Calculated properties

At the r²SCAN+rVV10 level, the reaction Hf* + F* + iPrOH(g) → Hf(OiPr)* + HF(g) at a top Hf atom (originally bonded to 6 F; already out on the surface, 6.3 Å from its lattice site) on fluorinated (-111)-oriented slab of monoclinic HfO2 with 18.3 × 10¹⁴ fluorine atoms per cm² (reconstructed surface, 1.31 nm² cell) (remark: not checked against measurements; a state may be metastable; the surface has many rebuilt forms, and lower ones may exist; the surface is metastable, as it has a lower form) shows a ligand uptake energy (negative = exothermic) of 0.14 eV.